- Mo₂SSeTe₂ (P3m1): PBE calculated E_gap (HOMO-LUMO) 0.177 eV
- Ru (Fm-3m), (001) surface, 21.0 Å film: LDA (remark: doubtful: it includes the strain energy of another functional's geometry) γ_surf 3.52 J/m^2